Simulation summary

Q: What does PBEsol on HSE06 geometries give for an Au_{Si} center in β-Si3N4 (charge 0, spin 1/2, about C1 symmetry, nucleus: Si with 4 N at 1.69 to 1.74 Å, 1.69 Å from the atom with the most spin, the higher in isotropic coupling's size of 2 such) (remark: the ground state is unsure; the isotropic part lacks core polarization)?
A: The Fermi-contact hyperfine coupling a for silicon-29 is 9.41 MHz and the ²⁹Si anisotropic hyperfine parameter b (with A∥ = a + 2b) is -1.04 MHz.

Task: estimate the HSE result for a Zn_{Si}-Zn_{Si} pair in diamond cubic Si (charge +1, spin 1/2, about C2h symmetry, nucleus: Si with 4 Si at 2.35 to 2.36 Å, 3.82 Å from the atom with the most spin, mean of 2 alike) (remark: probably depends on the cell's size; sensitive to the k-mesh; the isotropic part lacks core polarization).
Answer: Fermi-contact hyperfine coupling a for silicon-29 -3.45 MHz and ²⁹Si anisotropic hyperfine parameter b (with A∥ = a + 2b) -2.41 MHz

Q: What does HSE give for a Sn_{Si}-B_{Si} pair in alpha-quartz SiO2 (space group P3221, #154) (charge 0, spin 1/2, about C1 symmetry, nucleus: Si with 4 O at 1.60 to 1.65 Å, 3.11 Å from the atom with the most spin) (remark: the isotropic part lacks core polarization)?
A: The Fermi-contact hyperfine coupling a for silicon-29 is 16.2 MHz and the ²⁹Si anisotropic hyperfine parameter b (with A∥ = a + 2b) is -0.58 MHz.

Task: estimate the HSE result for Al on Si's site next to a vacancy of N in Si2N2O (space group Cmc21) (charge -1, spin 1/2, about C1 symmetry, nucleus: Si with 1 O at 1.63 Å and 3 N at 1.70 to 1.72 Å, 5.81 Å from the atom with the most spin) (remark: the isotropic part lacks core polarization).
Answer: Fermi-contact hyperfine coupling a for silicon-29 -25.2 MHz and ²⁹Si anisotropic hyperfine parameter b (with A∥ = a + 2b) -2.07 MHz

Q: What does r²SCAN on HSE06 geometries give for an O_{C} center in 3C-SiC (space group F-43m, #216) (3C polytype, charge +1, spin 1/2, about Td symmetry, nucleus: Si with 4 C at 1.87 to 1.89 Å, 3.09 Å from the atom with the most spin, mean of 12 alike) (remark: the cell is far too small for this state; the isotropic part lacks core polarization)?
A: The Fermi-contact hyperfine coupling a for silicon-29 is -2.04 MHz and the ²⁹Si anisotropic hyperfine parameter b (with A∥ = a + 2b) is -0.72 MHz.